| Compound | Symmetry | System | Theory | Conduction band minimum below the vacuum level [eV] |
|---|---|---|---|---|
| YZnSbO | P4/nmm | (100) surface, 4.0 Å film | HSE06 | 2.75 |
| K2TlBr3 | Immm | (001) surface, 20.9 Å film | PBEsol | 1.43 |